Simulation summary

I4/mmm SrGa4(101) on Pm-3m MgAg(111) / r2SCAN+rVV10 / interfacial work of separation 1.71 J/m² / shortest interfacial contact distance 2.57 angstrom / ΔΦ (SrGa4 relative to MgAg) 0.61 eV
tetragonal ZnGeP2(110) on a monoclinic ZrSe3(001) substrate / r2SCAN+rVV10 / interfacial work of separation 0.33 J/m² / shortest interfacial contact distance 3.09 angstrom / interface dipole Δ 0.36 eV
P6/mmm AlB2(10-11) on Pm-3m CuAu3(100) / r2SCAN+rVV10 / interfacial work of separation 2.73 J/m² / shortest interfacial contact distance 2.11 angstrom / ΔΦ (AlB2 relative to CuAu3) -0.48 eV
Tl(0001) on top of MoC(10−10) / r2SCAN+rVV10 / interfacial work of separation 1.67 J/m² / work of adhesion (capped at twice the metal surface energy) 0.94 J/m² / Young's contact angle 0 ° / interface spacing 2.37 angstrom
F-43m AlP(100) on Pnma Sr2Si(001) / r2SCAN+rVV10 / interfacial work of separation 1.47 J/m² / shortest interfacial contact distance 2.26 angstrom / interface dipole Δ 3.32 eV
P63/mmc WS2(0001) on R-3m YOF(0001) / r2SCAN+rVV10 / interfacial work of separation 0.27 J/m² / shortest interfacial contact distance 2.91 angstrom / interface dipole Δ 0.01 eV
tetragonal BiOCl(001) on a tetragonal Ba2ZrO4(001) substrate / r2SCAN+rVV10 / interfacial work of separation 0.28 J/m² / shortest interfacial contact distance 3.24 angstrom / interface dipole Δ 0.23 eV
cubic VN(100) on a trigonal MgI2(0001) substrate / r2SCAN+rVV10 (remark: this method failed a lab check: work of separation) / interfacial work of separation 0.32 J/m²
Nb(110) on VSi-ended V3Si(001) (A15 structure) / r2SCAN+rVV10 / interfacial work of separation 4.57 J/m² / work of adhesion (capped at twice the metal surface energy) 4.57 J/m² / Young's contact angle 32 ° / interface spacing 2.15 angstrom
P-3m1 TiTe2(0001) on R32 Ni3Se2(01-12) / r2SCAN+rVV10 / interfacial work of separation 0.24 J/m² / shortest interfacial contact distance 3.29 angstrom / ΔΦ (TiTe2 relative to Ni3Se2) 0.12 eV
Ta(110) on top of SrO(001) / r2SCAN+rVV10 (remark: this method failed a lab check: a work of adhesion's change between two substrates) / interfacial work of separation 1.20 J/m² / work of adhesion (capped at twice the metal surface energy) 1.20 J/m² / Young's contact angle 125 °
cubic BeS(111)B on a hexagonal WSe2(0001) substrate / r2SCAN+rVV10 / interfacial work of separation 0.55 J/m² / shortest interfacial contact distance 2.26 angstrom / interface dipole Δ 1.24 eV
hexagonal AgCoO2(0001) on a monoclinic Nb2O5(100) substrate / r2SCAN+rVV10 / interfacial work of separation 1.05 J/m² / shortest interfacial contact distance 2.11 angstrom / interface dipole Δ -0.76 eV
orthorhombic antiperovskite Ba3GeO(010) on a Ruddlesden-Popper Ba2ZrS4(001) substrate / r2SCAN+rVV10 / interfacial work of separation 0.68 J/m² / shortest interfacial contact distance 2.63 angstrom / interface dipole Δ -0.98 eV
tetragonal TiGa3(001) on a tetragonal YSi2(001) substrate / r2SCAN+rVV10 / interfacial work of separation 2.36 J/m² / shortest interfacial contact distance 2.39 angstrom / ΔΦ (TiGa3 relative to YSi2) -0.16 eV
α-Pt2Si(112) on a tetragonal CuGaSe2(110) substrate / r2SCAN+rVV10 (remark: this method failed a lab check: work of separation) / interfacial work of separation 1.36 J/m²
bcc V(111) on an orthorhombic GeS(100) substrate / r2SCAN+rVV10 (remark: this method failed a lab check: work of separation) / interfacial work of separation 3.57 J/m²
P63/mmc AlTi4N3(0001) on Cmc21 Ge2ON2(100) / r2SCAN+rVV10 (remark: this method failed a lab check: work of separation) / interfacial work of separation 4.52 J/m²
delafossite PtCoO2(01-12) on an orthorhombic AgCu2PS4(110) substrate / r2SCAN+rVV10 (remark: this method failed a lab check: work of separation) / interfacial work of separation 0.73 J/m²
P63mc InN(11-20) on Ibam SiSe2(010) / r2SCAN+rVV10 / interfacial work of separation 0.44 J/m² / shortest interfacial contact distance 2.98 angstrom / interface dipole Δ 0.73 eV
hexagonal Pt2Ge(10-10) on a rhombohedral SrZrN2(10-14) substrate / r2SCAN+rVV10 (remark: this method failed a lab check: work of separation) / interfacial work of separation 1.96 J/m²
monoclinic XeF4(10-2) on a monoclinic BiScO3(010) substrate / r2SCAN+rVV10 / interfacial work of separation 1.34 J/m² / shortest interfacial contact distance 1.95 angstrom
ferroelectric orthorhombic HfO2(100) on a rhombohedral Fe2O3(10-11) substrate / r2SCAN+rVV10 / interfacial work of separation 1.91 J/m² / shortest interfacial contact distance 1.91 angstrom / interface dipole Δ 0.62 eV
cubic SrTl(100) on a wurtzite-stannite Cu2MgSiSe4(010) substrate / r2SCAN+rVV10 (remark: this method failed a lab check: work of separation) / interfacial work of separation 1.18 J/m²
hexagonal Nb3Te4(10-10) on a chalcopyrite AgGaTe2(110) substrate / r2SCAN+rVV10 (remark: this method failed a lab check: work of separation) / interfacial work of separation 0.78 J/m²
cubic Pd16S7(110) on a tetragonal Nb5Ge3(110) substrate / r2SCAN+rVV10 / interfacial work of separation 3.97 J/m² / shortest interfacial contact distance 2.40 angstrom / ΔΦ (Pd16S7 relative to Nb5Ge3) 1.33 eV
tetragonal FeNi(100) on a rhombohedral GeTe(11-20) substrate / r2SCAN+rVV10 (remark: this method failed a lab check: work of separation) / interfacial work of separation 2.81 J/m²
cubic RuSi(100) on a tetragonal PtS(001) substrate / r2SCAN+rVV10 / interfacial work of separation 2.31 J/m² / shortest interfacial contact distance 2.32 angstrom / interface dipole Δ -0.80 eV
P4/mmm TaRu(101) on Pm-3n Nb3Sn(110) / r2SCAN+rVV10 / interfacial work of separation 4.99 J/m² / shortest interfacial contact distance 2.70 angstrom / ΔΦ (TaRu relative to Nb3Sn) 1.01 eV
cubic MgSe(100) on a tetragonal Ga2AsP(001) [zincblende (100)] substrate / r2SCAN+rVV10 / interfacial work of separation 1.00 J/m² / shortest interfacial contact distance 2.64 angstrom / interface dipole Δ -0.76 eV
monoclinic XeF4(10-2) on a tetragonal SrMoO4(001) substrate / r2SCAN+rVV10 / interfacial work of separation 0.47 J/m² / shortest interfacial contact distance 2.00 angstrom / interface dipole Δ 0.86 eV
P63/mmc Nb4AlC3(0001) on R-3c LaAlO3(0001) / r2SCAN+rVV10 (remark: this method failed a lab check: work of separation) / interfacial work of separation 1.91 J/m²